Simulation summary

When La2PdNiBi2 (P-6m2) is calculated with HSE06 (remark: without LO-TO splitting), the highest phonon wavenumber at q = 0 (without LO–TO splitting) is 176 1/cm.